[DFT (r2SCAN)] Pt2SnSb (space group Pmma, orthorhombic): bulk modulus = 141 GPa
[DFT (r2SCAN)] Ba4Y2Cu6O13 (space group Fmmm): bulk modulus = 109 GPa
[r2SCAN+U] Na3Fe(SO4)3 (space group R-3, rhombohedral): bulk modulus = 45 GPa
[DFT (r2SCAN)] Mg2Pd3Sb2 (space group R3m): bulk modulus = 98 GPa